We ran TASK on ZnCdMg$_2$Te$_4$ (R3m) and found that its calculated smallest direct gap is 0.511 eV.